* Pt2Al [Pnma], (100) face, film thickness 8.1 Å: hybrid DFT (HSE06) (remark: doubtful) work function 4.69 eV